Computed values

Within ωB97M-V/C-PCM//B3LYP-D4, aqueous-phase scission of the gallium–phosphorus bond in Ga(OH)2(H2O)-PH2 (a molecular model for GaP) by the OH⁻ ion (no further explicit waters, etchant at 1 mol/L, hydrolysis) (remark: this method missed its lab check; the change with temperature is unreliable; the metal has fewer neighbors than in many solids, so may react far more easily than its film; the metal may hold too few waters; with so few waters the separated reactants lie too high, so the etchant seems too reactive; ωB97M-V's barriers on metals are below measured ones) is found to have a decadic logarithm of the Eyring–Polanyi rate per bond in s⁻¹ at 80 °C with etchant at 1 mol dm⁻³ of -1.7. The reaction Si-N + H2O → Si-OH + H-N of one molecule with one Si-N bond in amorphous Hf2Si2O5N2 network (at one 1.78 Å bond picked for a low transition state and for a low product, with the attacked Si bonded to 3 O and 1 N, and the leaving N to 3 Si at angles of 116° and 120° to the bond) was studied in transition-state theory on r2SCAN+rVV10 (remark: not checked against measurements; a learned potential made the glass; may be several orders of magnitude too high; the search is unsure in glasses with a metal; rough, as the saddle's unstable mode wasn't resolved; no tunnelling or back reaction), where its log10 of the first-order rate constant in s⁻¹ at 25 °C for a molecule adjacent to the bond equals 11.0 and its log₁₀ k_eff (effective rate per bond in s⁻¹, equilibrium with 1 bar gas, 25 °C) equals 9.1. A Si atom (bonded to 4 F, and to N of the surface) of intact adsorbed SiF4 on β-Si3N4(0001) with 6.0 NH2 and 6.0 NH per nm² (coverage 0.67 per nm²) was studied in r2SCAN ΔSCF on r2SCAN+rVV10 geometries (remark: not checked against measurements), where its E_B(Si 2p3/2) − E_B(Si 2p3/2 of Si bonded to 4 F in gas-phase SiF4) equals -4.13 eV, its initial-state contribution to the silicon 2p3/2 chemical shift from silicon with 4 bonded fluorine neighbours in SiF4 vapour equals -2.29 eV and its Si 2p3/2 final-state shift (screening part only) vs. Si bonded to 4 F in SiF4(g) equals -1.84 eV. Within ωB97M-V without VV10//ωB97X-D3(BJ), gaseous CF3SF5 (name: trifluoromethylsulfur pentafluoride) is found to have a permanent dipole moment of 0.49 D.